- hydrogen interstitial in a-InGaZnO4, realization no. 6 of the 168-atom cell, electron chemical potential at the CBM, atomic reference ½H2: HSE06 (relaxed in HSE06) (remark: a learned potential made the glass; the activation energy is too high, to judge by measurements) E_f + E_m (lowest formation energy, long-range migration barrier), q = +1 0.38 eV